DFT results

## HfSeTe in P-6m2, no. 187, -1.5% (0001) biaxial strain
LDA results
calculated bandgap: 0.00 eV